First-principles data

Task: estimate the PET-OMat-S (machine-learned potential) result for UIr3 (Pm-3m).
Answer: longitudinal sound speed in the polycrystalline material 4.635 km s⁻¹, S-wave velocity of the polycrystalline material 2.562 km s⁻¹ and θD from the mean sound velocity 333.3 K
As measured, it has a Debye temperature of 293 K (AuCu3 type, polycrystal, calorimetric, low-temperature specific heat).

Q: What does PET-OMat-S (machine-learned potential) give for SrMnInP (P4/nmm)?
A: The formation energy is -0.55 eV atom⁻¹.

Q: What does EAM (force field) give for Co₆PtNi (C2/m) (+1.2% uniaxial strain along [100])?
A: The total energy per atom referenced to zero strain is 0.598 meV atom⁻¹ and the uniaxial stress σ (positive in tension) is 1.440 GPa.

Task: estimate the DFT (PBEsol) result for ZrTa₆C₇ (C2/m).
Answer: formation energy -0.72 eV atom⁻¹

Q: What does r2SCAN+D3(BJ) give for In₂Al₃NP₄ (R3m) (remark: doubtful: it includes the strain energy of another functional's geometry)?
A: The formation energy is -0.47 eV atom⁻¹.

Q: What does TM give for Zr₆PdGa (Pm3̄)?
A: The formation energy is -0.32 eV atom⁻¹.

Q: What does DFT-LDA give for B2 PdIn (+1.2% biaxial strain in the (110) plane)?
A: The average volume per atom is 17.1 A^3/atom.

Q: What does DFT-LDA give for Co2Ir3NiAl6 (Pm)?
A: The total magnetic moment per atom is 0.02 μ_B/atom.

Task: estimate the SCAN+rVV10 result for LiLaPt₂Al₂ (P3̄m1).
Answer: near-Fermi-level density of states (DOS, window half-width ≈ 0.2 eV) 0.582 states/eV per atom

Task: estimate the DFT (r2SCAN) result for Ba2MgP2 (Cmc21).
Answer: mh* (harmonic average over directions) 0.566 mₑ

Q: What does BEEF-vdW give for NaHSe (P21/m) (remark: without LO-TO splitting)?
A: The highest phonon wavenumber at q = 0 (without LO–TO splitting) is 2274 cm-1.

Q: What does hybrid DFT (HSE06) give for NiRhCu₃ (Imm2)?
A: The near-Fermi-level density of states (DOS, window half-width ≈ 0.2 eV) is 0.538 states/eV per atom.